Calculated properties

HfSnTe4 (space group P3m1) by r²SCAN+D3(BJ) -> lowest optical phonon at the zone centre (negative if imaginary) 15.76 cm⁻¹
NaCdP (space group F-43m) by SOGGA -> lowest optical phonon at the zone centre (negative if imaginary) 165.0 cm⁻¹
Ba2TiOS3 (space group Immm) by r2SCAN meta-GGA -> lowest optical phonon at the zone centre (negative if imaginary) -430.1 cm⁻¹
CuInO2 (space group R-3m), on the lattice of CuTlO2 by HISS -> lowest optical phonon at the zone centre (negative if imaginary) 125.0 cm⁻¹